Calculated properties

MnCoAgSn (F-43m) was studied in LDA, where its V/N equals 14 Å3/atom.